aluminum nitride, Sc-on-Al substitution paired with a Ti-on-Al substitution, charge -1, spin 1, about Cs symmetry, nucleus: N with 2 Al at 1.81 Å, 1 Ti at 2.03 Å and 1 Sc at 2.05 Å, 2.03 Å from the atom with the most spin / hybrid DFT (HSE06) / ¹⁴N isotropic hyperfine coupling constant: -3.24 MHz / ¹⁴N anisotropic hyperfine constant b (A∥ = a + 2b): -0.67 MHz / ¹⁴N nuclear quadrupole coupling constant: 0.78 MHz / EFG asymmetry (Vxx − Vyy)/Vzz: 0.46 / spin density integrated over the atom's Voronoi cell: 0.049 electrons / l = 0 projected spin population in the atom's PAW sphere: -0.002 electrons